DFT results

- Sr3Zn8Ga3 (space group P-1), neutral Zn self-interstitial, 28-atom cell, μ_i = μ_i(pure element): PET-MAD-S 1.6 (machine-learned potential) formation energy -0.4 eV
- pyrochlore Lu2Zr2O7 (space group Fd-3m): MACE-MPA-0 (machine-learned potential) Poisson's ratio (Hill average) 0.277, longitudinal speed of sound in a polycrystal 6.137 km/s, transverse speed of sound in a polycrystal 3.409 km/s, elastic Debye temperature 480.9 K
- Hg3ZnS4 (space group Cm), (010) surface plane, 6.1 Å thick film: GGA-PBEsol calculated smallest direct gap 1.153 eV
- Rb4K2Fe2O5 (space group Cm), neutral vacant O site (site 3 of 3), supercell size: 26 atoms: r²SCAN mean outward shift of the defect site's first shell of neighbours 0.429 Å, largest shift of a host atom 0.934 Å
- TiRuO3 (space group P21/m): GGA-PBEsol formation energy -1.9 eV per atom
- AcFI2, substitutional Te impurity at the I site in a sheet, 1 in every 18 substituted: TASK net spin moment of the cell 1 μB, largest spin moment on one atom 0.454 μB
- Sr4IrO6 (space group R-3c), Sn substituting for Ir, 1 in 4: LDA (remark: doubtful: it includes the strain energy of another functional's geometry) substitution energy -2.0 eV
- GaAl4N2P3 (space group I-4m2): mBEEF (remark: doubtful) hole mass (harmonic mean over directions) 0.350 m_e
- OsCl4 (space group Cmmm), Bi substituting for Os, 1 in 6: rVV10 substitution energy -1.5 eV
- K2SrCr2O8 (space group R-3m): SOGGA volume 15 Å³ per atom
- Sr2IrBiO6 (space group P-1): HSE (remark: not the ground state) largest spin moment on one atom 1.039 μB
- PdN2O6, sheet: HISS calculated widest gap near the Fermi level 4.796 eV, calculated gap between filled and empty levels 4.796 eV
- CaScPt2Ga2 (space group P-3m1), (11-20) surface plane, 6.6 Å thick film: HSE (remark: doubtful: it includes the strain energy of another functional's geometry) surface energy 1.4 J/m²
- GaAl6N7 (space group Imm2), Si substituting for Al (site 3 of 3), 8.33% Si: GGA-PBEsol (remark: doubtful) net spin moment of the cell 0.156 μB, largest spin moment on one atom 0.004 μB
- 1T-zirconium(IV) telluride (space group P-3m1), substitutional Ti impurity at the Zr site, 1 in every 9 substituted: HSE06+D3(BJ) density of states within about 0.4 eV of the Fermi level 0.189 states/eV per atom
- NiAgAl3 (space group R3m), neutral Ni-on-Al antisite (next to 3 Ni), 35-atom cell: GGA-PBEsol density of states within about 0.4 eV of the Fermi level 0.536 states/eV per atom